Calculations on In_Ti in orthorhombic titanium disilicide (Fddd) (chemical potentials bounded by the elemental phases or spontaneous vacancy formation, competing compounds not considered) with r2SCAN meta-GGA (remark: not checked against measurements) yield a defect formation energy of dissolved In, Ti-rich chemical potentials, bulk In reference of 4.40 eV and a defect formation energy of dissolved In, Si-rich chemical potentials, bulk In reference of 2.82 eV.
Calculations on Ru_B in hexagonal zirconium diboride (P6/mmm) with RPBE on r²SCAN geometries (remark: not checked against measurements; may not be converged with the cell's size) yield a heat of solution of ruthenium (references: bulk Ru and bulk B) of 5.56 eV.
Calculations on Mn on Mo's site in Mo2N (I41/amd) with r2SCAN meta-GGA (remark: not checked against measurements; the host's order may not be its lowest; the perfect host can distort, which makes this less sure; may not be converged with the cell's size) yield a heat of solution of manganese (references: bulk Mn and bulk Mo) of -0.59 eV.
Calculations on one H2 molecule in amorphous SiO2 of low density (at one cell's lowest site, centred 2.75 Å from the nearest atom of the undisturbed glass, closest contact H to O 2.54 Å) with r²SCAN+rVV10 (remark: not checked against measurements; the glass is a bond-switching model) yield an E_sol (vs. free gas, < 0 if bound) of -0.10 eV and a zero-point correction to the dissolution energy of 0.08 eV.
With HSE06 on r²SCAN geometries, we obtain for an added ruthenium atom in amorphous SiO2 with OH/Si = 1/6 (q = +2, EF = Eg/2 above the VBM, average of the lowest-energy sites of all cells) (remark: not checked against measurements; the glass is a bond-switching model) a dissolution energy with respect to a free Ru atom of -0.88 eV.
Calculations on N at a vacancy trap site in cubic tungsten (Im-3m) (N neighboring 5 W, incl. vacancy formation, μ_N from NH3 with H2 as product) with PBEsol on rescaled r²SCAN geometries (remark: not checked against measurements) yield a solution energy without ZPE correction of 3.22 eV and an energy of solution corrected for zero-point vibrations using r2SCAN frequencies of 2.81 eV.
Calculations on one Ne atom in OSG network (SiCOH) of composition Si22C22O33H66 with as many CH3 groups as silicon atoms (energetically preferred site in one glass model, centered 2.6 Å from the nearest atom of the unperturbed network, closest approach Ne–H at 2.62 Å) with r²SCAN+rVV10 (remark: not checked against measurements; the glass is a bond-switching model) yield an E_sol (vs. free gas, < 0 if bound) of -0.13 eV and a zero-point correction to the dissolution energy of 0.01 eV.
Calculations on Zn_Sc in cubic scandium trialuminide (Pm-3m) with r2SCAN meta-GGA (remark: not checked against measurements) yield a heat of solution of zinc (references: bulk Zn and bulk Sc) of 2.92 eV.